Task: estimate the DFT (r2SCAN) result for Y3Pt4Ga4 (#71).
Answer: ρλ figure of merit along the worst transport axis 20.9 ×10⁻¹⁶ Ω m²

Q: What does DFT (r2SCAN) give for SrAg4In2Al (#166)?
A: The ρλ figure of merit along the worst transport axis is 46.0 ×10⁻¹⁶ Ω m².

Q: What does r²SCAN+rVV10 give for C6H10N2S2 (C2/c)?
A: The hydrostatic pressure coefficient of the energy gap is -103 meV/GPa, the calculated ∂E_g/∂(ln V) is 1.38 eV, the calculated direct band gap deformation potential ∂E_g,dir/∂ln V is 1.15 eV and the K is 13.5 GPa.

Task: estimate the DFT (r2SCAN) result for La2GaSi2 (#71).
Answer: mean La Bader volume 23.6 Å³, mean Ga Bader volume 23.3 Å³ and mean Si Bader volume 24.1 Å³

Task: estimate the DFT (r2SCAN) result for Y5NiIr4 (#123).
Answer: reflectance dip wavelength 450 nm and R_min at the reflectivity dip 32 %

Q: What does DFT (r2SCAN) give for AgPdPtO4 (#74)?
A: The antiferromagnetic transition temperature is 32 K, the magnetic transition temperature from mean-field theory (MFT) is 44 K, the Curie–Weiss temperature is -11 K, the spin wave (SW) bandwidth W_SW is 33 meV, the max. magnon speed is 10 km s⁻¹ and the lowest magnon propagation speed is 6.2 km s⁻¹.

Task: estimate the DFT (r2SCAN) result for Y2PtAu3Ga4 (P-4m2).
Answer: Y 4d orbital occupancy per atom 2.0, mean energy of the filled yttrium 4d states measured from the Fermi level -2.52 eV, Pt 5d orbital occupancy per atom 9.0, mean energy of the filled platinum 5d states measured from the Fermi level -3.47 eV, Au 5d orbital occupancy per atom 9.5 and mean energy of the filled gold 5d states measured from the Fermi level -5.53 eV

Q: What does DFT (r2SCAN) give for BaPt3Ga5 (#63)?
A: The minimum platinum–gallium bond distance d_min is 2.47 Å, the shortest Ga–Ga distance is 2.50 Å and the minimum barium–platinum bond distance d_min is 3.48 Å.

Task: estimate the DFT (r2SCAN) result for SrInSn (#194).
Answer: minimum indium–tin bond distance d_min 2.93 Å, minimum strontium–indium bond distance d_min 3.27 Å and minimum strontium–tin bond distance d_min 3.47 Å

Q: What does r²SCAN+rVV10 give for Rb2KAmCl6 (#166)?
A: The μ_Am is 5.71 μB.

Q: What does hybrid DFT (HSE06) give for C8H24Ge2InP (#2)?
A: The calculated smallest direct gap is 4.87 eV and the bandgap calculated with spin–orbit coupling (SOC) is 4.84 eV.

Q: What does DFT (r2SCAN) give for YCuGa5 (P4/mmm)?
A: The Y 4d orbital occupancy per atom is 2.5, the mean energy of the filled yttrium 4d states measured from the Fermi level is -3.09 eV, the Cu 3d orbital occupancy per atom is 9.6, the mean energy of the filled copper 3d states measured from the Fermi level is -4.15 eV, the Ga 4s orbital occupancy per atom is 1.1 and the mean energy of the filled gallium 4s states measured from the Fermi level is -6.43 eV.

Q: What does DFT (r2SCAN) give for Mg2Co3As (#166)?
A: The magnetic moment per atom is 0.00 μB per atom.

Task: estimate the DFT (r2SCAN) result for SrPaS3 (Pnma).
Answer: formation energy per atom -2.15 eV per atom

Q: What does DFT (r2SCAN) give for Cr3N2 (#167)?
A: The mean Cr Bader volume is 10.0 Å³ and the mean N Bader volume is 9.6 Å³.

Q: What does r²SCAN+U give for Mn3(PO4)2 (#2)?
A: The maximum integrated spin magnetization within an atomic sphere is 4.21 μB.